When neutral C at an interstitial site (C_i) in ScMnGe (P31m) (cell size N_atoms = 27) is calculated with HSE12s, the electronic DOS in a window of about ±0.4 eV centered on the Fermi energy is 0.352 states/eV per atom, the spin polarization P close to the Fermi level is -63.49 %, the net magnetic moment of the simulation cell (spin only) is 35.45 μB and the largest local spin magnetic moment μ_spin is 4.285 μB.
When Al substituting for Ge in CaPtGe (P21/c) (12.5% Al) is calculated with HSE (remark: doubtful: the average over energy may be far from the value at the Fermi level itself, and can even change the other way), the electronic DOS in a window of about ±0.4 eV centered on the Fermi energy is 0.208 states/eV per atom.
When Pb at the Cr position (PbCr) (site 2 of 2) in Cr4GeSe8 (R-3m) (substituted fraction x = 1/8) is calculated with r2SCAN+rVV10, the electronic DOS in a window of about ±0.4 eV centered on the Fermi energy is 0.458 states/eV per atom, the spin polarization P close to the Fermi level is 49.72 %, the net magnetic moment of the simulation cell (spin only) is 18.22 μB and the largest local spin magnetic moment μ_spin is 3.155 μB.
When a neutral W vacancy (next to 8 W) in TiTa2W5 (I4/mmm) (32-atom cell) is calculated with HISS, the electronic DOS in a window of about ±0.4 eV centered on the Fermi energy is 0.694 states/eV per atom.
When La3Y2ScTe6 (C2/m) is calculated with TM, the electronic DOS in a window of about ±0.4 eV centered on the Fermi energy is 0.670 states/eV per atom.
When neutral B at an interstitial site (B_i) in Mg2Au9Zn (P4/mmm) (cell size N_atoms = 24) is calculated with HSEsol, the electronic DOS in a window of about ±0.4 eV centered on the Fermi energy is 0.240 states/eV per atom.
When Al at the In position (AlIn) in Ba5InSi2 (Fmmm) (substituted fraction x = 1/4) is calculated with HSE, the electronic DOS in a window of about ±0.4 eV centered on the Fermi energy is 0.687 states/eV per atom.
We ran r²SCAN on N at the S position (NS) (site 1 of 2) in In3Se2S2 (R3m) (substituted fraction x = 1/8) and found that its electronic DOS in a window of about ±0.4 eV centered on the Fermi energy is 0.227 states/eV per atom.
When Pd2TeSe6 (P-31m) is calculated with r2SCAN+SOC, the electronic DOS in a window of about ±0.4 eV centered on the Fermi energy is 0.469 states/eV per atom.
We ran HSE on Pb at the In position (PbIn) (6-fold site) in Pd2In3 (P-3m1) (doped with 3.7% lead) and found that its electronic DOS in a window of about ±0.4 eV centered on the Fermi energy is 0.233 states/eV per atom.
When Zn at the Pt position (ZnPt) in L12 Fe3Pt (Pm-3m) (doped with 11.1% zinc) is calculated with PBEsol+SOC, the electronic DOS in a window of about ±0.4 eV centered on the Fermi energy is 1.212 states/eV per atom, the net magnetic moment of the simulation cell (spin only) is 70.77 μB, the largest local spin magnetic moment μ_spin is 2.553 μB and the highest atom-resolved orbital moment m_L in absolute value is 0.082 μB.
When Hf at the Cu position (HfCu) in La2Cu2O5 (Pbam) (substituted fraction x = 1/8) is calculated with r²SCAN, the electronic DOS in a window of about ±0.4 eV centered on the Fermi energy is 0.204 states/eV per atom.
When ZrMnZnCu3 (R3m) is calculated with HSE, the electronic DOS in a window of about ±0.4 eV centered on the Fermi energy is 0.303 states/eV per atom, the spin polarization P close to the Fermi level is -55.96 % and the largest local spin magnetic moment μ_spin is 4.397 μB.
We ran HSE on a neutral Al vacancy (VAl) (next to 7 Mo and 5 Nb) in Nb5Mo7Pt2Al2 (Pm) (cell size N_atoms = 32) and found that its electronic DOS in a window of about ±0.4 eV centered on the Fermi energy is 0.760 states/eV per atom.
We ran GGA-PBEsol on Ga at the Al position (GaAl) in NbMnIrAl (F-43m) (doped with 12.5% gallium) (remark: doubtful: the average over energy may be far from the value at the Fermi level itself, and can even change the other way) and found that its electronic DOS in a window of about ±0.4 eV centered on the Fermi energy is 0.311 states/eV per atom.
We ran optB86b-vdW on 2H-niobium disulfide (P63/mmc) and found that its electronic DOS in a window of about ±0.4 eV centered on the Fermi energy is 0.717 states/eV per atom.
We ran SG4 on Sr2Pt2Al3GaSi2 (C2) and found that its electronic DOS in a window of about ±0.4 eV centered on the Fermi energy is 0.365 states/eV per atom and its ΔH_mix relative to SrPtAl2Si (I4mm) and SrPtGa2Si (I4mm) is 2.452 meV/atom.
We ran TASK on Mn substituting for Co (site 1 of 5) in RuCo (P3m1) (20% Mn) and found that its electronic DOS in a window of about ±0.4 eV centered on the Fermi energy is 0.907 states/eV per atom, its spin polarization P close to the Fermi level is -16.20 %, its net magnetic moment of the simulation cell (spin only) is 10.33 μB and its largest local spin magnetic moment μ_spin is 3.342 μB.
When Sr2AgCu3As4 (C222) is calculated with GGA-PBEsol, the electronic DOS in a window of about ±0.4 eV centered on the Fermi energy is 0.325 states/eV per atom.
We ran GGA-PBEsol on Ag3In (C2/m) and found that its electronic DOS in a window of about ±0.4 eV centered on the Fermi energy is 0.301 states/eV per atom.
We ran GGA-PBEsol on Mn23C6 (Fm-3m) (remark: doubtful) and found that its electronic DOS in a window of about ±0.4 eV centered on the Fermi energy is 1.110 states/eV per atom, its spin polarization P close to the Fermi level is 7.05 % and its largest local spin magnetic moment μ_spin is 1.815 μB.
When Br substituting for B in Nb3B2 (P4/mbm) (1 in 12) is calculated with HSE, the electronic DOS in a window of about ±0.4 eV centered on the Fermi energy is 0.246 states/eV per atom.
When Hg at the Ga position (HgGa) in Nb4InGaB2 (P-6m2) (substituted fraction x = 1/4) is calculated with HISS, the electronic DOS in a window of about ±0.4 eV centered on the Fermi energy is 0.225 states/eV per atom.
We ran GGA-PBEsol on Cr at the Si position (CrSi) in TiSi2 (titanium disilicide) (P3212) (substituted fraction x = 1/18) and found that its electronic DOS in a window of about ±0.4 eV centered on the Fermi energy is 0.513 states/eV per atom.
We ran GGA-PBEsol on a neutral Sr self-interstitial (Sr_i) in BaSrMg4 (F-43m) (cell size N_atoms = 24) and found that its electronic DOS in a window of about ±0.4 eV centered on the Fermi energy is 0.775 states/eV per atom.
We ran rev-vdW-DF2 on a neutral Ir vacancy in CaIr4Si2 (P42/mnm) (28-atom cell) and found that its electronic DOS in a window of about ±0.4 eV centered on the Fermi energy is 0.621 states/eV per atom.
When Nb at the Pd position (NbPd) in TiPdGe (P-62m) (doped with 16.7% niobium) is calculated with optB88-vdW, the electronic DOS in a window of about ±0.4 eV centered on the Fermi energy is 0.644 states/eV per atom.
When Pd3Se (P1) is calculated with GGA-PBEsol, the electronic DOS in a window of about ±0.4 eV centered on the Fermi energy is 0.480 states/eV per atom.
When Co2HfSi2 (Fmmm) is calculated with optB88-vdW, the electronic DOS in a window of about ±0.4 eV centered on the Fermi energy is 0.558 states/eV per atom.
When Bi substituting for Si in Ti3Si (Cmcm) (1 in 8) is calculated with r²SCAN (remark: doubtful: the cells may differ in a second way, such as a distortion that only some of them made, so their differences needn't come from the stated change), the electronic DOS in a window of about ±0.4 eV centered on the Fermi energy is 0.943 states/eV per atom.
When Ca8PN4 (F-43m) is calculated with DFT-LDA (remark: doubtful: the average over energy may be far from the value at the Fermi level itself, and can even change the other way), the electronic DOS in a window of about ±0.4 eV centered on the Fermi energy is 0.196 states/eV per atom.
We ran r²SCAN on S substituting for C (next to 4 Nb and 2 V) in Nb4VC5 (C2/m) (1 in 15) and found that its electronic DOS in a window of about ±0.4 eV centered on the Fermi energy is 0.401 states/eV per atom.